compound & space group & system & method & remark & result \\
\hline
ZnMg$_{3}$S$_{4}$ & #65 & - & r2SCAN-L & - & heat of formation -1.4 eV per atom \\
V$_{3}$Ti$_{3}$C$_{4}$Si$_{2}$ & #156 & - & HSE06 & - & computed band gap 0.0 eV \\
RhPt$_{3}$ & #221 & - & HSE12s+SOC & - & lowest optical-branch frequency at the BZ center (negative for an imaginary mode) 131.1 1/cm \\
Al$_{2}$Na$_{2}$PoTe$_{3}$ & #42 & - & vdW-DF-C09 & - & average electron effective mass 0.27 mₑ \\
Mg$_{2}$BaSeS$_{2}$ & #71 & +3% uniaxial strain along [001] & r2SCAN & - & static relative permittivity 14 \\
Y4CuZn & P4/mmm & on the lattice of Y4AgZn & r2SCAN & - & lowest optical-branch frequency at the BZ center (negative for an imaginary mode) 53.46 1/cm \\
GaRhRuTa & #216 & - & HISS & without LO-TO splitting & ω$_{max}$(Γ) 196 1/cm \\
Mg$_{2}$Cd$_{3}$Te$_{5}$ & #119 & - & r2SCAN & - & heat of formation -0.8 eV per atom \\
ε-Ti2N & P42/mnm & - & PBEsol & - & computed band gap 0.0 eV \\
Al$_{2}$Pt$_{2}$La & #123 & - & MACE-MPA-0 (machine-learned potential) & - & heat of formation -1.0 eV per atom \\
SrBi2O4 & C2/m & +1.5% biaxial strain in the (100) plane & HSE06+D3(BJ) & - & computed min. direct gap 3.794 eV; elastic strain energy 2.342 meV/atom; average in-plane stress (tensile positive) 1.429 GPa \\
spinel CdIn2O4 & Fd-3m & +2% biaxial strain in the (110) plane & r2SCAN & - & computed band gap 1.4 eV \\
AlCo$_{3}$Mn$_{2}$ & #65 & - & BEEF-vdW & - & density of electronic states g(E) within roughly 0.2 eV on either side of the Fermi level 0.499 states/eV per atom; near-E$_{F}$ spin polarization 74.18 %; highest spin moment of any atom 2.784 Bohr magnetons \\
RbMgTlF4 & I4mm & -2.4% biaxial strain in the (001) plane & r2SCAN & - & static relative permittivity 12 \\
NbMoAg2Al4 & P-4m2 & - & PET-OMat-S (machine-learned potential) & - & mean atomic volume 16 Å³ per atom \\
ReV$_{7}$ & #139 & - & PBEsol & - & lowest optical-branch frequency at the BZ center (negative for an imaginary mode) 146.3 1/cm \\
SnSiGe$_{4}$N$_{8}$ & #6 & - & HSE06 & - & mean atomic volume 13 Å³ per atom \\
Li2YScSeS3 & Pm & - & r2SCAN & - & direction-averaged hole mass m$_{h}$ (harmonic mean) 0.780 mₑ; largest normal-mode wavenumber at the simulation cell's Brillouin-zone center 334.1 1/cm; Li$_{2}$YScSe$_{4}$–Li$_{2}$YScS$_{4}$ mixing energy (P2/m endmembers as reference) 1.574 meV/atom \\
NiCoSi$_{2}$ & #31 & - & MACE-MPA-0 (machine-learned potential) & - & mean atomic volume 12 Å³ per atom \\
Pb4SnS3TeSe & Imm2 & - & PET-OMat-S (machine-learned potential) & doubtful: the cell and its end members may not have kept one structure & Pb$_{4}$SnS$_{3}$Se$_{2}$–Pb$_{4}$SnS$_{3}$Te$_{2}$ mixing energy (Imm2 endmembers as reference) 1.407 meV/atom \\
Zn$_{5}$HgSe$_{2}$Te$_{4}$ & #156 & - & PBEsol & without LO-TO splitting & ω$_{max}$(Γ) 227 1/cm \\
TaTiGe$_{2}$ & #47 & - & HSE06 & - & heat of formation -0.3 eV per atom \\
TiMgLi$_{2}$Se$_{4}$ & #10 & - & r2SCAN & - & mean atomic volume 20 Å³ per atom \\
Hg$_{4}$SnSe$_{5}$ & #82 & on the lattice of SnCd4Se5 & HSE06 & - & average nearest-neighbor distance 2.686 Å; Hg-site bond length averaged over the 4 nearest neighbours 2.676 Å \\
Ni6Ga4AlTl & I4/mmm & - & r2SCAN & - & computed band gap 0.0 eV \\
TlLi$_{2}$AsI$_{6}$ & #148 & -1% uniaxial strain along [0001] & r2SCAN+SOC & - & mean atomic volume 38 Å³ per atom \\
CSi$_{3}$ & #31 & - & PET-OMAD-S (machine-learned potential) & - & mean atomic volume 14 Å³ per atom \\
GeSiO$_{4}$ & #109 & - & PBEsol & without LO-TO splitting & ω$_{max}$(Γ) 878 1/cm \\
AgNaBeSiSe$_{4}$ & #82 & -0.8% uniaxial strain along [110] & r2SCAN & - & elastic strain energy 0.117 meV/atom; uniaxial stress (tension positive) -0.207 GPa \\
ZnO$_{2}$ & #205 & +1% biaxial strain in the (110) plane & PBEsol & - & static relative permittivity 11 \\
cubic Laves phase Cr$_{2}$Nb & - & - & r2SCAN+rVV10 & - & density of electronic states g(E) within roughly 0.4 eV on either side of the Fermi level 1.018 states/eV per atom \\
NaBO$_{2}$ & #36 & +3% uniaxial strain along [010], other dimensions held & PBEsol & - & computed band gap 4.2 eV \\